Simulation summary

[DFT (r2SCAN)] Sc4PtB2As (I4/mcm): theoretical density = 6.20 g cm⁻³, E_coh = 5.56 eV atom⁻¹, DOS(E_F) = 0.489 per eV per atom